Calculated properties

We ran PET-OMat-S (machine-learned potential) on HfTi2Pt4Sb4 (space group Ama2, #40) and found that its average volume per atom is 22.3 Å^3/atom. We ran GGA-PBEsol on ordered Zr0.5Ti0.5PtSi (space group R3m, #160) and found that its formation energy is -1.01 eV per atom. When Rb2LiCrI6 (space group P-3m1, #164) (-2.25% isotropic strain within the (0001) plane) is calculated with GGA-PBEsol, the average volume per atom is 35.5 Å^3/atom. When C2H8FN4O4P (space group Cc, #9) is calculated with HSE06+D3 (remark: doubtful), the electron band mass is 3.21 m0. We ran HISS on Ni2AgCu5 (space group C2/m) and found that its DOS near EF (about ±0.2 eV) is 0.211 states/eV per atom, its spin polarisation in the vicinity of the Fermi level is -11.17 % and its max. atomic spin moment ms is 0.953 μ_B. We ran HSE06+D3 on C2N4O4S3 (space group C2/c, #15) (at 4.5 GPa) and found that its longest O bond length in the first coordination shell is 1.228 angstrom and its ΔV/V is -19.32 %. We ran rev-vdW-DF2 on Nb5Te2 (space group I4/mmm, #139) and found that its average volume per atom is 20.9 Å^3/atom. When CeCuO3 (space group R-3c, #167) is calculated with r²SCAN, the average volume per atom is 11.4 Å^3/atom. When BeCd3Se2Te2 (space group Pmm2) is calculated with GGA-PBEsol (remark: doubtful: two programs disagree under PBEsol), the average volume per atom is 27.7 Å^3/atom. We ran r²SCAN on MgTiO3 (space group R-3) (R-3 order with 62% unlike pairs) and found that its formation energy is -3.21 eV per atom. When MgTiO3 (geikielite, R-3) is measured, the formation enthalpy is -1572.6 kJ/mol (298.15 K). We ran r²SCAN on CdIn4P4Se (space group R3m, #160) and found that its unit-cell parameter a is 4.194 angstrom, its c-axis lattice parameter is 51.81 angstrom, its mass per unit volume is 4.888 g/cm^3 and its average nearest-neighbor distance is 2.554 angstrom. We ran DD-RSH-CAM on RbKSc2S4 (space group P-6m2) and found that its theoretical lowest direct bandgap is 4.348 eV. When ScPt2Pb (space group Cmcm, #63) is calculated with r²SCAN, the DOS near EF (about ±0.2 eV) is 0.451 states/eV per atom. When Fe2Ni9Si (space group P4/mmm, #123) is calculated with GGA-PBEsol, the minimum optical phonon frequency ω_min at the Γ point (imaginary modes negative) is 115.0 1/cm. When Cs2CaClI3 (space group Immm, #71) is calculated with PET-OMat-S (machine-learned potential), the bulk modulus is 12 GPa. When In2BiSb (space group P2_1/m, #11) is calculated with GGA-PBEsol, the average volume per atom is 28.3 Å^3/atom.